DFT results

Compound, Case, Functional, Remark, Result
atomic Cl on Ni(111), -, RPBE//rev-vdW-DF2, the same calculation in rev-vdW-DF2 missed its lab check on binding energies, "harmonic ΔG_ads at 200 °C, 10 Pa -2.03 eV; harmonic ΔG_ads at 300 °C, 10 Pa -1.82 eV; harmonic ΔG_ads at 400 °C, 10 Pa -1.61 eV"
clean Mo(110) surface, "N atom (bonded to 2 C and Zr, and to Mo of the surface; one of 3 alike) of intact adsorbed Zr(NMe2)4, coverage 0.89 per nm²", r2SCAN on r2SCAN+rVV10 geometries, -, "net Bader charge of the nitrogen atom in the ground state -1.29 e; final-state Bader charge of N, including the core-hole charge -1.23 e; adsorbate's uptake of Bader electrons in response to core ionisation (overstates the charge transfer) 0.62; spread of the N 1s initial-state shifts across like atoms (highest minus lowest) 0.17 eV"
amorphous SiBCN with 8% H (modelled as Si28B24N54C8H10), "reaction Si-N + HF → Si-F + H-N of one molecule with one Si-N bond, at one 1.8 Å bond picked for a low transition state, with the attacked Si bonded to 3 N and 1 C, and the leaving N to 3 Si at angles of 100° and 107° to the bond", rev-vdW-DF2 on r2SCAN+rVV10 geometries, not checked against measurements; the glass is a bond-switching model; this glass's gap and easiest reactions may be those of defects, relative energy ΔE of the reactant complex (free gas + empty glass = 0) -0.84 eV
solid Er(C11H20NO2)3 (C11H20NO2 has SMILES COCCN=C(C)C=C([O-])C(C)(C)C), "molecular crystal, space group P-1, 2 formula units per primitive cell", r2SCAN+rVV10//rev-vdW-DF2, the same calculation in rev-vdW-DF2 missed its lab check on differences between like compounds, electronic energy change on sublimation (no vibrational terms) 193.6 kJ/mol; heat of sublimation at 298 K (approximated as static energy − 2RT) 188.7 kJ/mol